Cs2Hg3Ge2S8 (P-1), neutral vacancy on the Ge sublattice (VGe), 30-atom cell, μ_i = μ_i(pure element); MACE-MPA-0 (machine-learned potential); formation energy E_f: 2.7 eV
TiNb2Cu (P4mm), Mo substituting for Ti, 1 in 8; GGA-PBEsol; D(E) averaged from about 0.4 eV below to about 0.4 eV above E_F: 0.984 states/eV per atom
Ti-Pd-Ag compound Ti2Pd2Ag (P4/mbm), (100) surface plane, 14.8-Å-thick slab; optB88-vdW (remark: doubtful: it includes the strain energy of another functional's geometry); surface energy: 2.0 J/m^2
Ho-Tl compound HoTl3 (Pm-3m), (111) surface plane, 5.4-Å-thick slab; GGA-PBEsol; electron work function: 3.6 eV
calcium vanadium manganese oxide (Ca2VMnO7) (Cm), neutral vacancy on the O sublattice (v_O) (site 1 of 5), 33 atoms/cell; r2SCAN+rVV10; computed max. energy gap near E_F: 0.886 eV; computed gap between the highest occupied and lowest unoccupied levels: 0.886 eV
hexagonal YGaO3 (P63cm); EV93; computed max. energy gap near E_F: 3.575 eV; computed gap between the highest occupied and lowest unoccupied levels: 3.575 eV
La5CoAu2 (Pbam), (010) surface, 18.6 Å film; r²SCAN; D(E) averaged from about 0.2 eV below to about 0.2 eV above E_F: 0.969 states/eV per atom
Cs2LiCoC6N6 (Fm-3m), neutral vacancy on the N sublattice (VN), 32-atom cell, μ_i = μ_i(pure element); r²SCAN; formation energy E_f: 4.9 eV
lanthanum bismuth telluride (La2BiTe) (I41/amd), (110) surface plane, 9.2-Å-thick slab; HSE; electron work function: 3.1 eV
Sc5SiS5 (C2/m), neutral S-on-Si antisite, 44-atom cell; r²SCAN; mean outward relaxation of the nearest neighbours around the defect: 0.016 Å; maximum change in position of a host atom: 0.033 Å
BiTe (P-3m1); rev-vdW-DF2; computed gap between the highest occupied and lowest unoccupied levels: 0.000 eV
CdI2-type SiS2 (P-3m1), Re substituting for Si, 1 in 24; r2SCAN+rVV10; a-axis length: 3.292 Å; lattice parameter c: 5.881 Å; doped-site bond distance d_avg, averaged over the 6 nearest neighbours: 2.388 Å; per-atom volume change ΔV/V_0: 0.516 %
Zn-Ir-Sn compound ZnIr2Sn2 (P-3m1), (10-10) surface plane, 11.3-Å-thick slab; GGA-PBEsol; surface energy: 1.7 J/m^2
tungsten vanadium oxide (WVO4) (Pmn21); PET-OMat-S (machine-learned potential) (remark: doubtful: it relaxed to a cell whose proportions differ from the given one's by over 8%); volume per atom: 12 Å^3/atom
Sr-La-Ag compound SrLa2Ag6 (P6/mmm); r²SCAN; crystal density: 7.370 g/cm3; mean nearest-neighbour distance: 2.951 Å; a-axis length: 8.289 Å; lattice parameter c: 3.835 Å; average bond length from Ag to its 3 closest atoms: 2.763 Å
strontium nickel tin antimonide (Sr2Ni4SnSb3) (P-4m2); DFT-LDA; D(E) averaged from about 0.4 eV below to about 0.4 eV above E_F: 0.600 states/eV per atom
Mg-Sc-Ga compound MgScGa (P31m), substitutional Si impurity at the Ga site (SiGa) (next to 6 Mg and 3 Sc), 1 in every 9 substituted; DFT-LDA (remark: doubtful: it includes the strain energy of another functional's geometry); substitution energy E_sub: 0.3 eV
ordered Cd0.5Hg0.5Te (P3m1), substitutional In impurity at the Cd site (InCd) (site 3 of 3), 1 in every 9 substituted; HSE; computed max. energy gap near E_F: 0.354 eV; computed gap between the highest occupied and lowest unoccupied levels: 0.000 eV
Mg5CrSi6O18 (Ima2), distant dopant pair; HSE; computed max. energy gap near E_F: 3.823 eV; computed gap between the highest occupied and lowest unoccupied levels: 3.823 eV; total magnetic moment per cell: 8 μ_B; maximum local spin moment: 3.326 μ_B; pair interaction energy (negative = attractive): -0.023 eV
Mo-Rh-Al compound MoRh2Al (P4/mmm); r²SCAN; D(E) averaged from about 0.2 eV below to about 0.2 eV above E_F: 0.338 states/eV per atom; average Fermi velocity: 5.731 10⁵ m/s
In3Ga5TeSe7 (P3m1), substitutional Hg impurity at the Ga site (HgGa) (site 3 of 5), 1 in every 15 substituted; rVV10; substitution energy E_sub: 0.9 eV
lithium cadmium germanide (Li2CdGe) (Fm-3m); DFT-LDA; computed energy gap: 0.0 eV
Cu-Rh-Co-Pd compound CuRhCo12Pd2 (Imm2); PET-OMat-S (machine-learned potential); VRH shear modulus G: 75.99 GPa; Hill Young's modulus E_H: 198.0 GPa; highest zone-center phonon frequency of the computed cell: 268.8 cm⁻¹; mixing enthalpy with respect to P-6m2 RhCo6Pd and P-6m2 CuCo6Pd: 0.287 meV atom⁻¹; ν_H: 0.303; polycrystalline P-wave velocity: 5.297 km/s
Au-Ag-In compound Au4Ag5In (C2/m), (100) surface plane, 21.7-Å-thick slab; WC (remark: doubtful: it includes the strain energy of another functional's geometry); surface energy: 1.4 J/m^2